Simulation summary

Li2TiSiO5 (P4/nmm) | DD-r2SCANH | E_g^dir − E_g (DD-r2SCANH): 0.34 eV
orthorhombic CaGaO(BO3) (#37) | DD-r2SCANH with spin-orbit coupling | E_g^dir − E_g (DD-r2SCANH): 0.06 eV
orthorhombic silver sulfide (#63) | DD-r2SCANH with spin-orbit coupling | E_g^dir − E_g (DD-r2SCANH): 0.15 eV
monoclinic La2GeS5 (#14) | DD-r2SCANH with spin-orbit coupling | E_g^dir − E_g (DD-r2SCANH): 0.17 eV